Simulation summary

r2SCAN meta-GGA gives wolframite-type MgO4W an electronic permittivity of 4.10. r²SCAN+rVV10 with independent particles and HSE06's gap predicts that CsCl-type CsI in Pm-3m (on the r2SCAN+rVV10 structure) has an electronic permittivity of 3.37. In the lab, CsI (Pm-3m) shows an electronic permittivity of 3 (mid-infrared, as embedding medium). HSE06 hybrid DFT gives F2Pb in Fm-3m, #225 an electronic permittivity of 3.02. Measurements on it find an electronic permittivity of 2.9 (fluorite, approximate value). HSE06+D3 predicts that B1 HLi has an electronic permittivity of 4.13. Measurements on HLi (Fm-3m) find an electronic permittivity of 3.61. r²SCANh predicts that niningerite (MgS) has an electronic permittivity of 4.78. In experiments on it, the electronic permittivity is 5.11 (rock-salt). r²SCANh predicts that SmScO3 in Pnma has an electronic permittivity of 4.26. r²SCAN with independent particles and r²SCAN's gap predicts that CuN3 in I41/a (on the r2SCAN structure) has an electronic permittivity of 6.47. HSEsol predicts that B2BaCuO5 in C2, #5 has an electronic permittivity of 2.99.